Compound	Space group	Theory	Remark	net spin moment [μ_B/atom]
MnTcO3	R-3	HSE06	-	0.40
NaBeP	#198	r²SCAN+rVV10	-	0.00
Na2NiTiO4	#51	r2SCAN	-	0.00
CrSI	Pmmn	r²SCAN+rVV10	the magnetic order is undecided	1.00
Na2C2O4(CO3)	P21/m	r2SCAN	-	0.00
Mn2SnO6	#136	r²SCAN+U	-	0.00
Cu2Al3AsSe4	I-4m2	PBEsol	-	0.00
Cu3PtTe2I3	#156	r²SCAN+rVV10	-	0.00
Ir2Te3	#60	r²SCAN+rVV10	-	0.00
KClO3	#62	PBEsol	-	0.00
Cu2PtAl	#216	PBE	-	0.00
P2OSF4	Cmc21	r²SCAN+D4	-	0.00
Gd2Ru3Os2Ga9	I4/mmm	r2SCAN	-	0.00
Li2Cr3SbO8	#212	r²SCAN+U	the magnetic order is undecided	0.21
Sr4ZrRu3O12	#14	r2SCAN	-	0.30
CsMnScSe3	Cmcm	r²SCAN+rVV10	-	0.00